First-principles data

Within ωB97M-V//ωB97X-D3(BJ), the gas-phase DEA reaction C2F4 + e⁻ → C2F3⁻ + F (parent molecule: tetrafluoroethylene) (remark: not checked against measurements) is found to have a thermochemical threshold E_th(0 K) of 3.07 eV.

Within harmonic transition-state theory on rev-vdW-DF2, the reaction Ru(EtCp)(dmpd)* → Ru(EtCp)* + dmpd* on Ru(0001) precovered with 1.3 (EtCp) per nm² (1.59 nm² cell, dmpd: 2,4-dimethylpentadienyl) (remark: this method missed its lab check on clean surfaces' barriers; only an estimate, as no saddle converged; may be too fast, as any rise to the separated fragments isn't counted) is found to have a log10 of the rate constant of the forward reaction in s⁻¹ at 200 °C of -9.3, a log10 of the rate constant of the forward reaction in s⁻¹ at 300 °C of -5.2, a log10 of the rate constant of the forward reaction in s⁻¹ at 400 °C of -2.4 and a log10(reaction probability per collision from the gas) at 300 °C, site blocking by the layer ignored of -12.6.